First-principles data

Fe2AsPSe2 in P21
functional: SOGGA11-X
remark: doubtful: it includes the strain energy of another functional's geometry
enthalpy of mixing ΔH_mix from the P21/c end members FePSe and FeAsSe: 10.36 meV/atom